Within r2SCAN0, vacancy-ordered double perovskite Br₆Rb₂Se (under 2 GPa pressure) is found to have a theoretical E_gap of 3.11 eV.
O₈Ti₃W (space group Immm, No. 71) (+2.4% (001) biaxial strain, out-of-plane dimension fixed) was studied in GGA-PBEsol (remark: doubtful: the average over energy may be far from the value at the Fermi level itself, and can even change the other way), where its DOS within ~0.4 eV of E_F equals 0.576 states/eV per atom.
Within AM05, CsCl-type SSr (under 1.5 GPa pressure) is found to have an orientationally averaged effective hole mass (harmonic average) of 0.403 m_e.
Within LDA, Cs4AuH3 (space group Fmmm) is found to have a theoretical min. direct gap of 1.360 eV.
CrMoN₄V₂ (space group P3̄m1, No. 164) (ordered P3̄m1 structure with 18% unlike-atom pairs) was studied in AM05 (remark: doubtful: it includes the strain energy of another functional's geometry), where its E_rel (reference: P3m1 ordering, 9% unlike pairs) equals -34.47 meV per atom.
Within HSE, Ba₂CdO₇Sn₂ (space group I4/mmm, No. 139) (under 10 GPa pressure) is found to have a theoretical E_gap of 3.44 eV.
Al₂LaMgPt₂ (space group P3̄m1, No. 164) was studied in r²SCAN, where its DOS within ~0.2 eV of E_F equals 0.524 states/eV per atom.
Within HLE16, CuHfLiS₄Zn (space group P222, No. 16) is found to have an electron effective mass of 0.75 m_e.
F₆KMnV (space group P312, No. 149) was studied in r²SCAN, where its heat of formation equals -3.13 eV atom⁻¹.
Cd₂SSe₃Sn (space group Cc, No. 9) was studied in r²SCAN, where its cell volume per atom equals 28.8 Å³ per atom.
Ag₃Cu₃Pt (space group Cmcm, No. 63) (+1% (100) biaxial strain, out-of-plane dimension fixed) was studied in r²SCAN, where its average nearest-neighbour interatomic distance equals 2.646 Å, its smallest first-neighbour distance of copper equals 2.482 Å and its longest Cu–neighbour distance in the first coordination sphere equals 3.105 Å.
Within HSE, BeHg₂SeTe₂ (space group P3m1, No. 156) is found to have a cell volume per atom of 29.1 Å³ per atom.
BaBiNaO₆Ti (space group F4̄3m, No. 216) was studied in HSE, where its cell volume per atom equals 13.1 Å³ per atom.
BiF₇Pb (space group P1̄, No. 2) was studied in r2SCAN+rVV10, where its theoretical min. direct gap equals 1.989 eV.
Within r2SCAN-L, anticotunnite Li₂O ([001] axis strained by +1.5%, remaining dimensions unchanged) (remark: doubtful) is found to have an orientationally averaged effective hole mass (harmonic average) of 1.619 m_e.
Cu₂GeMnS₂Te₂ (space group C2, No. 5) was studied in SevenNet-l3i5 (machine-learned potential), where its Voigt–Reuss–Hill shear modulus equals 17.56 GPa, its VRH Young's modulus equals 48.26 GPa, its ν (Hill average) equals 0.374, its longitudinal wave speed c_L in a polycrystal equals 4.144 km s⁻¹, its speed of sound (shear waves, polycrystal) equals 1.858 km s⁻¹ and its θ_D from the mean sound velocity equals 218.1 K.
Within LDA, Co₃Ti₅ (space group P4/mmm, No. 123) (under 9 GPa pressure) (remark: doubtful: the result may owe much to the strain of another method's geometry) is found to have a maximum spin magnetic moment on a single atom of 0.078 μ_B.
WMo2O6 (space group C222) was studied in GGA-PBEsol, where its DOS within ~0.2 eV of E_F equals 0.643 states/eV per atom.
Within LDA (VWN), Al₂Cu₂Rh (space group P4/m, No. 83) (biaxial ε_∥ = -1.5%, (001) plane) is found to have a DOS within ~0.2 eV of E_F of 0.417 states/eV per atom.
AgF2H (space group R-3m) (at 8 GPa) was studied in GGA-PBEsol, where its ρ_calc equals 5.959 g/cm³, its average nearest-neighbour interatomic distance equals 1.443 Å, its smallest first-neighbour distance of fluorine equals 1.130 Å, its longest F–neighbour distance in the first coordination sphere equals 1.130 Å and its relative volume change equals -25.96 %.
Within rev-vdW-DF2, AlBN₂ (space group Pmm2, No. 25) (under 6 GPa pressure) is found to have an orientationally averaged effective hole mass (harmonic average) of 1.196 m_e.
CoCuNi (space group P3m1, No. 156) was studied in LDA, where its DOS within ~0.2 eV of E_F equals 1.026 states/eV per atom, its ⟨v_F⟩ equals 3.046 10⁵ m/s, its degree of spin polarisation around E_F equals -63.89 %, its maximum spin magnetic moment on a single atom equals 1.476 μ_B, its magnetocrystalline anisotropy K per atom (K > 0 for an easy axis) equals 0.040 meV per atom and its magnetocrystalline anisotropy energy density (positive for an easy axis) equals 0.615 MJ/m³.
Within r²SCAN, BiIn₂Se (space group R3̄m, No. 166) is found to have a cell volume per atom of 27.9 Å³ per atom.
Within GGA-PBEsol, InScSe₂ (space group R3̄m, No. 166) (remark: without LO-TO splitting) is found to have a maximum zone-center phonon frequency (no LO-TO splitting) of 272 cm-1.